First-principles data

Q: What does PBEsol give for the Σ19 [1-10](116) symmetric tilt boundary in face-centred cubic Ir (remark: the same calculation in r2SCAN missed its lab check; may depend on the cell's size)?
A: The E_GB is 1.794 J m⁻².